DFT results

W substituting for Si at the coincidence interface of tetragonal MoSi2(110) with Ti-terminated TiN(111), one solute atom per 0.71 nm², matched at 4:9 surface cells, rotated by 0.1°, TiN strained by 0.9% and 0.6%
functional: RPBE
remark: not checked against measurements; an idealized interface, with no sites tried inside the TiN
energy change on moving the solute from a substitutional site in bulk MoSi2 to the most stable segregation site: -1.86 eV

Al substituting for Mo at the tetragonal MoSi2(110)/Ta-terminated WC-type TaN(0001) coincidence interface, one solute atom per 0.71 nm², matched at 4:9 surface cells, rotated by 0.1°, TaN strained by 2.8% and 2.5%
functional: RPBE
remark: not checked against measurements; an idealized interface, with no sites tried inside the TaN
energy change on moving the solute from a substitutional site in bulk MoSi2 to the most stable segregation site: -1.88 eV

Sb substituting for Si at the (211) twin boundary in C11b MoSi2, substituting for Si 1.2 Å from the boundary plane, one solute atom per 0.85 nm²
functional: r2SCAN
remark: not checked against measurements
E_seg relative to a substitutional site in bulk MoSi2 (negative if bound): -0.24 eV